Calculations on missing O atom near the interface of amorphous SiO$_{2}$ with amorphous InGaZnO$_{4}$ (1.3 Å into the amorphous InGaZnO4 from interface 1) with TASK (remark: one site in one model; shallow levels aren't counted; a lower structure may be missing) yield a stable charge state at the VBM of amorphous InGaZnO$_{4}$ of 2 e and a stable charge state at the CBM of amorphous InGaZnO$_{4}$ of 0.00 e.